{"compound": "SiHMe3 adsorbed on Si(110), with one H on each top Si atom", "system": "coverage 0.80 per nm², intact", "method": "rev-vdW-DF2//r²SCAN+rVV10", "remark": "not checked against measurements", "adsorption energy, defined as E(adsorbate/surface) − E(surface) − E(free adsorbate) [eV]": -0.28}
{"compound": "H2O/a-SiO2 with 4.1 surface OH groups per nm²", "system": "adsorbed without dissociation, 0.69/nm²", "method": "RPA@PBEsol//r²SCAN+rVV10", "remark": "the same calculation in CCSD(T)-corrected RPA+rSE missed its lab check; one small patch, and a learned potential made the glass; the surface is metastable, as it has a lower form", "adsorption energy, defined as E(adsorbate/surface) − E(surface) − E(free adsorbate) [eV]": -0.61}
{"compound": "H2 on the Co/Si-terminated (110) surface of CoSi2", "method": "optB88-vdW//rev-vdW-DF2", "remark": "the same calculation in rev-vdW-DF2 missed its lab check", "energy of adsorption (negative = exothermic) [eV]": -0.36}
{"compound": "chd adsorbed on Ru(0001) precovered with 1.9 (EtCp) per nm²", "system": "1.59 nm² cell, chd: 1,3-cyclohexadiene", "method": "r²SCAN+rVV10//rev-vdW-DF2", "remark": "the same calculation in rev-vdW-DF2 missed its lab check on clean surfaces", "energy of adsorption (negative = exothermic) [eV]": -2.45}
{"compound": "SiCl2 adsorbed on Si-terminated C54-TiSi2(111)", "method": "optB88-vdW//rev-vdW-DF2", "remark": "the same calculation in rev-vdW-DF2 missed its lab check", "energy of adsorption (negative = exothermic) [eV]": -1.91, "formation energy referenced to gas-phase HCl, SiH4 and H2 [eV]": -2.16}
{"compound": "HNMe2 adsorbed on bare bixbyite In2O3(111)", "system": "coverage 0.56 per nm², intact", "method": "RPBE-D3//r²SCAN+rVV10", "adsorption energy, defined as E(adsorbate/surface) − E(surface) − E(free adsorbate) [eV]": -1.13}
{"compound": "NH3 adsorbed on the clean Ta(110) surface", "system": "adsorbed without dissociation, 0.81/nm²", "method": "vdW-DF2", "remark": "the same calculation in r2SCAN+rVV10 missed its lab check", "adsorption energy, defined as E(adsorbate/surface) − E(surface) − E(free adsorbate) [eV]": -0.83}
{"compound": "SiMe3(NEt2) adsorbed on hydroxylated anatase TiO2(001), with 4.7 terminal OH per nm²", "system": "adsorbed without dissociation, 0.78/nm²", "method": "ωB97M-V//r²SCAN+rVV10", "remark": "not checked against measurements; the real surface's reconstruction is left out; at best metastable, as a reacted form is lower in r2SCAN+rVV10", "adsorption energy, defined as E(adsorbate/surface) − E(surface) − E(free adsorbate) [eV]": -0.87}
{"compound": "atomic O adsorbed on fluorinated monoclinic HfO2(001), with 7.6 bridging F per nm²", "system": "surface coverage 0.95 /nm²", "method": "rev-vdW-DF2//r²SCAN+rVV10", "remark": "not checked against measurements; one of several forms of this termination; the surface is metastable, as it has a lower form", "adsorption energy, defined as E(adsorbate/surface) − E(surface) − E(free adsorbate) [eV]": -2.26, "adsorption energy using one-half the total energy of free O2 as the zero [eV]": 0.82}
{"compound": "CH3Cl on the N/Ti-terminated (100) surface of TiN", "method": "RPBE//rev-vdW-DF2", "remark": "the same calculation in rev-vdW-DF2 missed its lab check", "energy of adsorption (negative = exothermic) [eV]": 0.11, "formation energy referenced to gas-phase CH4, HCl and H2 [eV]": 1.04}
{"compound": "ZrCp(NMe2)3 adsorbed on amorphous Si3N4 with 4.3 NH2 and 4.3 NH per nm²", "system": "adsorbed without dissociation, 0.86/nm²", "method": "r²SCAN+rVV10", "remark": "not checked against measurements; partly dissociated, with a bond stretched by over 18%; one small patch, and a learned potential made the glass; the surface is metastable, as it has a lower form; a bond of the surface opens", "adsorption energy, defined as E(adsorbate/surface) − E(surface) − E(free adsorbate) [eV]": -1.65}
{"compound": "adsorbed MoO2Cl2 on tetragonal MoSi2(112) (Si termination, 7.3 O/nm² preadsorbed)", "system": "lateral cell area: 1.24 nm²", "method": "RPBE//rev-vdW-DF2", "remark": "the same calculation in rev-vdW-DF2 missed its lab check on clean surfaces; the surface itself rearranges; an adsorbed state may be short-lived; it may split as it lands; the layer has a lower arrangement that the search missed; may include a further rebuilding of the surface", "energy of adsorption (negative = exothermic) [eV]": -1.48}
{"compound": "HCN adsorbed on Rh(111) with a precoverage of 2.0 CN nm⁻²", "system": "lateral cell area: 1.01 nm²", "method": "optB88-vdW//rev-vdW-DF2", "remark": "the same calculation in rev-vdW-DF2 missed its lab check on clean surfaces", "energy of adsorption (negative = exothermic) [eV]": -1.35, "adsorption energy relative to that on the clean surface (positive = destabilized) [eV]": 0.06}
{"compound": "dicobalt hexacarbonyl tert-butylacetylene adsorbed on bare monoclinic ZrO2(-111)", "system": "adsorbed without dissociation, 0.75/nm²", "method": "rev-vdW-DF2//r²SCAN+rVV10", "remark": "not checked against measurements; at best metastable, as a reacted form is lower in r2SCAN+rVV10", "adsorption energy, defined as E(adsorbate/surface) − E(surface) − E(free adsorbate) [eV]": -1.36}
{"compound": "N2 on the clean bixbyite Y2O3(111) surface", "system": "adsorbed without dissociation, 0.52/nm²", "method": "rev-vdW-DF2//r²SCAN+rVV10", "adsorption energy, defined as E(adsorbate/surface) − E(surface) − E(free adsorbate) [eV]": -0.26}
{"compound": "fluorine atom adsorbed on the clean (110) facet of IrO2", "system": "surface coverage 0.83 /nm²", "method": "vdW-DF2", "remark": "the same calculation in r2SCAN+rVV10 missed its lab check; the thin slab distorts", "adsorption energy, defined as E(adsorbate/surface) − E(surface) − E(free adsorbate) [eV]": -3.97, "adsorption energy using one-half the total energy of free F2 as the zero [eV]": -3.06}